Simulation summary

[r2SCAN meta-GGA] Pb6S3Se2Te (P3m1): cell volume per atom = 36 Å³ per atom